## Al2SbAs (P-4m2, no. 115), rhenium incorporated on the aluminum sublattice, alloy with ordered site occupancies
r2SCAN+rVV10 results
remark: this charge state isn't settled
Bader charge of the Re atom (defect charge +1): 0.27 e